Calculated properties

| Crystal | Symmetry | System | Method | Remark | Result |
|---|---|---|---|---|---|
| trigonal ZnHgMgS3 | P3m1, #156 | neutral missing zinc atom (v_Zn) (site 2 of 2), 48-atom cell | DFT-r2SCAN | - | average nearest-neighbor outward relaxation at the defect site 0.046 Å; largest atomic shift in the host crystal 0.115 Å |
| rhombohedral SnCr2ZnO6 | R3, #146 | neutral missing chromium atom (v_Cr) (site 2 of 2), 40-atom cell | DFT-HSE06 | - | average nearest-neighbor outward relaxation at the defect site 0.213 Å; largest atomic shift in the host crystal 0.247 Å |
| tetragonal Rh3FeSc4 | I4/mmm, #139 | neutral scandium on the rhodium site (Sc_Rh) (site 2 of 2), 32-atom cell | DFT-r2SCAN | - | average nearest-neighbor outward relaxation at the defect site 0.090 Å; largest atomic shift in the host crystal 0.123 Å |
| tetragonal TiAg2MgSe4 | I-4, #82 | neutral titanium on the magnesium site (Ti_Mg), 32-atom cell | DFT-r2SCAN | - | average nearest-neighbor outward relaxation at the defect site -0.025 Å; largest atomic shift in the host crystal 0.064 Å |
| monoclinic CoC6N6H8O2 | C2/m, #12 | neutral missing nitrogen atom (v_N) (next to 1 C), 46-atom cell | r2SCAN+rVV10 | - | average nearest-neighbor outward relaxation at the defect site -1.067 Å; largest atomic shift in the host crystal 1.214 Å |
| tetragonal ordered In0.4Al0.6Sb | I-4m2, #119 | neutral missing aluminum atom (v_Al) (site 2 of 2), 30-atom cell | DFT-r2SCAN | - | average nearest-neighbor outward relaxation at the defect site -0.291 Å; largest atomic shift in the host crystal 0.321 Å |
| cubic La4Si3 | I-43d, #220 | neutral missing silicon atom (v_Si), 28-atom cell | DFT-r2SCAN | - | average nearest-neighbor outward relaxation at the defect site 0.079 Å; largest atomic shift in the host crystal 0.133 Å |
| tetragonal GaInZn2Sr | I4mm, #107 | neutral zinc on the strontium site (Zn_Sr), 25-atom cell | DFT-r2SCAN | - | average nearest-neighbor outward relaxation at the defect site -0.002 Å; largest atomic shift in the host crystal 0.273 Å |
| cubic ZrAg3NaSe4 | P-43m, #215 | neutral selenium on the silver site (Se_Ag), 36-atom cell | DFT-r2SCAN | - | average nearest-neighbor outward relaxation at the defect site 0.218 Å; largest atomic shift in the host crystal 1.071 Å |
| GdAl3C3 | P63/mmc | neutral Al vacancy (3-fold site), 42-atom cell | DFT-PBEsol | - | average nearest-neighbor outward relaxation at the defect site 0.089 Å; largest atomic shift in the host crystal 0.100 Å |
| cubic AlNiRuMg | F-43m, #216 | neutral aluminum on the nickel site (Al_Ni), 32-atom cell | DFT-r2SCAN | - | average nearest-neighbor outward relaxation at the defect site 0.099 Å; largest atomic shift in the host crystal 0.103 Å |
| tetragonal ordered Ta0.125Nb0.875 | I4/mmm, #139 | neutral missing niobium atom (v_Nb) (site 3 of 3), 32-atom cell | DFT-r2SCAN | - | average nearest-neighbor outward relaxation at the defect site -0.030 Å; largest atomic shift in the host crystal 0.054 Å |
| cubic GaCuRhTa | F-43m, #216 | neutral missing copper atom (v_Cu), 32-atom cell | DFT-r2SCAN | - | average nearest-neighbor outward relaxation at the defect site -0.061 Å; largest atomic shift in the host crystal 0.110 Å |
| trigonal TiZr2Ba3O9 | P-3m1, #164 | neutral missing oxygen atom (v_O) (next to 2 Zr), 30-atom cell | DFT-r2SCAN | - | average nearest-neighbor outward relaxation at the defect site 0.103 Å; largest atomic shift in the host crystal 0.104 Å |
| cubic AlSr2SbO6 | Fm-3m, #225 | neutral missing antimony atom (v_Sb), 40-atom cell | DFT-PBEsol | - | average nearest-neighbor outward relaxation at the defect site 0.094 Å; largest atomic shift in the host crystal 0.244 Å |
| monoclinic SnHf3Se8 | P2/m, #10 | neutral tin on the selenium site (Sn_Se) (site 2 of 3), 24-atom cell | r2SCAN+D3(BJ) | - | average nearest-neighbor outward relaxation at the defect site 0.182 Å; largest atomic shift in the host crystal 0.488 Å |
| orthorhombic Ir5WTi6 | Cmmm, #65 | neutral missing iridium atom (v_Ir) (site 1 of 3), 36-atom cell | DFT-r2SCAN | doubtful: the result may have an error that comes from the set-up or the analysis | average nearest-neighbor outward relaxation at the defect site -0.048 Å |
| In8Te3Se4S | Pm | neutral S-on-Te antisite (site 1 of 3), 32-atom cell | r2SCAN+D3(BJ) | - | average nearest-neighbor outward relaxation at the defect site -0.084 Å; largest atomic shift in the host crystal 0.129 Å |
| tetragonal GaPd2LaMg | I-4m2, #119 | neutral missing gallium atom (v_Ga), 25-atom cell | DFT-r2SCAN | - | average nearest-neighbor outward relaxation at the defect site -0.021 Å; largest atomic shift in the host crystal 0.280 Å |
| cubic Cu4PdNb | F-43m, #216 | neutral missing copper atom (v_Cu), 24-atom cell | DFT-r2SCAN | - | average nearest-neighbor outward relaxation at the defect site -0.128 Å; largest atomic shift in the host crystal 0.151 Å |
| BaZnO2 | Cmcm | neutral Ba vacancy, 32-atom cell | DFT-r2SCAN | - | average nearest-neighbor outward relaxation at the defect site 0.146 Å; largest atomic shift in the host crystal 0.279 Å |
| rhombohedral Co3IrZr2 | R-3m, #166 | neutral missing cobalt atom (v_Co), 24-atom cell | DFT-PBEsol | - | average nearest-neighbor outward relaxation at the defect site 0.005 Å; largest atomic shift in the host crystal 0.059 Å |
| orthorhombic AgRhMg3 | Cmcm, #63 | neutral missing rhodium atom (v_Rh), 30-atom cell | DFT-r2SCAN | - | average nearest-neighbor outward relaxation at the defect site 0.028 Å; largest atomic shift in the host crystal 0.081 Å |
| trigonal Nb2TiK3O9 | P-3m1, #164 | neutral missing niobium atom (v_Nb), 30-atom cell | DFT-r2SCAN | - | average nearest-neighbor outward relaxation at the defect site 0.222 Å; largest atomic shift in the host crystal 0.733 Å |